Simulation summary

Compound & Space group & System & Method & Remark & Result \\
\hline
orthorhombic HfZr2TiN4 & Pmm2, no. 25 & -3% equibiaxial strain in (001) & LDA & - & density of states within about 0.2 eV of the Fermi energy 0.346 states/eV per atom \\
rhombohedral ordered CdS0.2Se0.8 & R3m, no. 160 & +2% equibiaxial strain in (001) & Stillinger-Weber (force field) & - & E_strained − E_unstrained 7.703 meV/atom; average in-plane stress (σ_xx + σ_yy)/2 (tensile > 0) 2.223 GPa \\
CoRuCu & P3m1 & - & PBE & doubtful: it includes the strain energy of another functional's geometry & formation energy from the elements 0.23 eV/atom \\
rhombohedral FeCoNi2 & R-3m, no. 166 & - & PBEsol & - & lattice parameter a 2.457 Å; length of lattice vector c 24.27 Å; mass per unit volume 9.111 g/cm3; mean nearest-neighbor separation 2.457 Å; shortest Ni–X distance (X in the first shell) 2.457 Å; longest center-to-vertex distance in the Ni coordination polyhedron 2.483 Å \\